## PbAl$_{5}$Ba$_{5}$ (P-6m2), Sr substitutional on Ba (Sr$_\text{Ba}$) (5-fold site), 1 out of 15
vdW-DF-cx results
density of states within about 0.4 eV of the Fermi energy: 0.430 states/eV per atom